Calculated properties

| Formula | System | Theory | Remark | QTAIM charge of the attacked Zn center [e] | Bader charge on the leaving O atom [e] | net atomic charge of the molecule's attacking H from Bader analysis [e] | Partial charge (Bader) on the transferred H [e] |
|---|---|---|---|---|---|---|---|
| glassy InGaZnO4 | reaction Zn-O + H2 → Zn-H + H-O of one molecule with one Zn-O bond, at one 1.99 Å bond picked as typical, with the attacked Zn bonded to 4 O, and the leaving O to 3 Zn and 1 In at angles of 107°, 108° and 126° to the bond, with the molecule beside it, before it reacts | r²SCAN+rVV10 | a learned potential made the glass | 1.30 | -1.28 | -0.02 | -0.01 |